Computed values

## amorphous SiO2 surface with an OH density of 4.1 nm⁻², bis(ethylcyclopentadienyl)ruthenium adsorbed on a full inhibitor layer of (tert-butyl)(dimethylamino)dimethylsilane (bound by SiMe2(tBu)(NMe2) + H* → SiC6H15* + C2H7N; 2.1 per nm²), less one molecule per cell,, 1.45 nm² cell
r²SCAN+rVV10 results
remark: not checked against measurements; one patch of a glass that a learned potential made; the slab has a lower form
molecular ΔE_ads (negative for binding): -0.90 eV

## TiN(111), with a full layer of O in the places of the next N, and H on one O in three, carrying the product of O-H* + CoCp(CO)2 → O-Co(CO)2* + CpH, reaction Co(CO)2* + H2 → CoH(CO)2* + H* (with that H on an atom that held the fragment), 0.93 nm² cell
RPBE//r²SCAN+rVV10 results
remark: not checked against measurements; the precursor's own reaction is doubtful
transition-state energy relative to the separated reactants: 0.44 eV
reaction energy to the adsorbed products, relative to the separated reactants: 0.40 eV

## amorphous HfO2 surface with an OH density of 6.7 nm⁻², reaction O-H* + Hf(OiPr)4 → O-Hf(OiPr)3* + iPrOH (Hf(OiPr)4 = tetraisopropoxohafnium) at a full inhibitor layer of aniline (bound by aniline + OH* → C6H6N* + H2O; 4.2 per nm²), less one molecule per cell,, 1.19 nm² cell
ωB97M-V//r²SCAN+rVV10 results
remark: not checked against measurements; crowded by its periodic images; from a constrained structure, not a true saddle; one patch of a glass that a learned potential made; the true top may be higher
activation barrier from the adsorbed state: 1.12 eV

## bare Cu(111), reaction SiH3(NSi2H6) → SiH2(NSi2H6)* + H* at a full inhibitor layer of aniline (bound by aniline → C6H6N* + ½ H2; 5.4 per nm²), less one molecule per cell,, 1.48 nm² cell
rev-vdW-DF2//r²SCAN+rVV10 results
remark: not checked against measurements
reaction energy to the adsorbed products, relative to the separated reactants: 0.04 eV